First-principles data

compound & symmetry & system & functional & remark & electron band mass [m_e] & expt. \\
\hline
Zr$_2$CaSrO$_6$ & P4/mmm, No. 123 & lattice fixed to that of SrCaTi$_2$O$_6$ & PBEsol+U & - & 0.43 & - \\
GaFeCs$_2$S$_4$ & C2, No. 5 & +3% equibiaxial strain in (001), other strain components zero & DFT (LDA) & - & 3.48 & - \\
Ge$_2$Si$_3$ & C2/m, No. 12 & +2.4% equibiaxial strain in (001), other strain components zero & DFT (PBEsol) & - & 0.25 & - \\
LiZnP & F-43m & +2% biaxial strain in the (001) plane, other dimensions held & DFT (PBEsol) & doubtful: the result may have an error that comes from the set-up or the analysis & 0.32 & - \\
TlO4Cl & F-43m & -1.5% biaxial strain in the (001) plane & DFT (LDA) & - & 0.75 & - \\
MnCuRbS$_2$ & I$\bar{4}$m2, No. 119 & +1% equibiaxial strain in (100), other strain components zero & DFT (PBEsol) & - & 0.87 & - \\
Al$_4$CdO$_7$ & C2/c, No. 15 & uniaxial strain ε = -1.2% along [100] & rSCAN & - & 0.42 & - \\
ZrGeSi$_2$O$_8$ & C2, No. 5 & ε$_{biax}$ = -3% in the (100) plane & GLLB-SC & - & 0.74 & - \\
Ga$_3$ScO$_6$ & P$\bar{3}$m1, No. 164 & - & r2SCAN+rVV10 & - & 0.32 & - \\
In$_6$Se$_5$S & - & ultrathin sheet, uniaxially strained by +1% along a shortest lattice vector & r2SCAN+D3(BJ) & - & 0.21 & - \\
SnLi$_2$BaSe$_4$ & I$\bar{4}$2m, No. 121 & - & PW91 & - & 0.47 & - \\
AlGaInN$_3$ & P3m1, No. 156 & ε$_{biax}$ = -0.75% in the (0001) plane & DFT (LDA) & - & 0.13 & - \\
monoclinic WO$_3$ & P2$_1$/c, No. 14 & - & DFT (PBE) & doubtful: the cell's symmetry or starting geometry may have kept it from a lower structure & 0.35 & electron mass 0.9 m_e (298 K, approximate value) \\
beta-VLi$_3$O$_4$ & - & - & DFT (PBEsol) & doubtful & 6.95 & - \\
Ti$_2$Ag$_5$F$_{13}$ & C2/m, No. 12 & - & DFT (LDA) & - & 0.81 & - \\
LuLaO$_3$ & C2/m, No. 12 & uniaxial strain ε = +2% along [100] & DFT (PBEsol) & - & 1.18 & - \\
InBN$_2$ & P3m1, No. 156 & - & SCAN & - & 0.20 & - \\
AlB$_3$N$_4$ & Imm2, No. 44 & under 3 GPa & PBE+D3(BJ) & doubtful & 0.80 & - \\
In$_2$Sc$_5$N$_7$ & R$\bar{3}$m, No. 166 & ε$_{biax}$ = +2.25% in the (0001) plane & DFT (LDA) & - & 0.52 & - \\
Sc3InN4 & R-3m & +3.6% uniaxial strain along [1-100], other dimensions held & DFT (PBEsol) & doubtful & 0.42 & - \\
In$_2$B$_3$N$_5$ & Fmm2, No. 42 & under 1.5 GPa & rev-vdW-DF2 & - & 0.50 & - \\
YSc6GaN8 & C2/m & - & DFT (PBE) & - & 0.24 & - \\
TiZnO$_3$ & Imma, No. 74 & - & DFT (LDA) & doubtful & 0.77 & - \\
RbNaPb2Cl6 & P4/mmm & at 1.5 GPa & PBE+D3 & - & 0.81 & - \\